DFT results

[LMBJ] In6Te2SeS12 in I4/m: effective mass of electrons = 0.42 m_0
[GGA-PBEsol] SrPbTa2O7 in C2: effective mass of electrons = 0.96 m_0